DFT results

formula & case & functional & remark & nuclear quadrupole coupling constant C_Q of ¹⁷O [MHz] \\
\hline
a-InGaZnO$_4$ (cooling rate 3 K/ps) & O atom (bonded to 3 In at 2.12 to 2.23 Å), quenched sample no. 2, free of defects & LAK on r2SCAN geometries & such values missed their lab check; a learned potential made the glass & 4.20 \\